{"formula": "sapphire (alumina)", "case": "Mn atom occupying an Al lattice site (MnAl), charge 0, spin 2, about C1 symmetry, nucleus: Mn with 6 O at 1.88 to 2.08 Å, part of the defect and with the most spin", "xc": "HSE06 hybrid DFT", "remark": "transition-metal guests' couplings missed their lab check; the orbital term is left out, and may be large", "⁵⁵Mn A-tensor principal component (smallest in magnitude) [MHz]": -104, "intermediate-magnitude principal value of the ⁵⁵Mn hyperfine tensor [MHz]": -115, "largest-magnitude principal value of the ⁵⁵Mn hyperfine tensor [MHz]": -213, "core contribution to the isotropic hyperfine coupling A_iso(⁵⁵Mn) [MHz]": -240}